Formula	Space group	Case	Theory	Remark	Result
Ta5B2P(110)	I4/mcm	terminated by a half-occupied layer of Ta, with Ta2P2 beneath	r²SCAN	-	vacuum work function 3.71 eV
rutile tin(IV) oxide	P42/mnm	Ga–Ga defect pair (Ga_Sn–Ga_Sn)	HSE06	-	binding energy of the complex (> 0 is attractive) for Fermi energy at mid-gap -0.36 eV; binding energy of the complex (> 0 is attractive) for Fermi energy at the conduction band edge -0.38 eV; binding energy of the complex (> 0 is attractive) for neutral pair from neutral constituents 0.34 eV
CaNb2O(P4O13)(P2O7)	C2/m	(110) face, terminated by 2 O (out of 3 O), with O (out of 3 O) and 2 P beneath	r²SCAN	-	theoretical E_gap at the surface 1.66 eV
AuAlSe2(101)	P42/m	Se-terminated, with AlSe beneath, from the bulk band edges	HSE06	-	electron affinity 3.31 eV
Ga2SnO4	Ama2	(100) surface, ending in SnO over O, from the bulk band edges	r²SCAN	-	electron affinity 2.97 eV
1T-stannic sulfide	-	Sn self-interstitial	r2SCAN+rVV10 with HSE06 band edges	further charges may be stable	(4+/3+) transition level above the valence band 1.03 eV; (4+/3+) transition level below the conduction band 1.29 eV; (3+/2+) triple donor level above the valence band 1.07 eV; (3+/2+) triple donor level below the conduction band 1.25 eV; (2+/0) transition level above the valence band 1.95 eV; (2+/0) transition level below the conduction band 0.37 eV
La2MgZnTe5	Cmc21	La-on-Zn antisite	r2SCAN+rVV10 with HSE06 band edges	further charges may be stable	(+/0) donor level above the valence band 1.34 eV; (+/0) donor level below the conduction band 0.04 eV
CoMn4O8(100)	C2/m	terminated by 2 O, with CoMn2 beneath and, on the other side, terminated by 2 O, with 2 Mn beneath	r²SCAN	-	mean E_surf 1.02 J/m^2; half the trace of the mean surface stress tensor (tensile positive) 2.4 N/m